First-principles data

ScPtSi in P-62m by r²SCAN => density 9.16 g/cc, energy above the convex hull of competing phases 53 meV atom⁻¹, cohesive energy per atom 6.01 eV per atom, density of states at the Fermi level 0.39 per eV per atom
trigonal MgBeTe2 (magnesium beryllium telluride) in P3, trigonal by r²SCAN+rVV10 => heat of formation -0.70 eV per atom
trigonal Cu4Ge2Sb5 in P3, trigonal, no spin by r²SCAN+rVV10 => heat of formation 0.11 eV per atom
tetragonal Cr2Ga3Si (chromium gallium silicide) in P4/mmm, tetragonal by r²SCAN => density 6.17 g/cc, energy above the convex hull of competing phases 111 meV atom⁻¹, cohesive energy per atom 3.40 eV per atom, density of states at the Fermi level 0.39 per eV per atom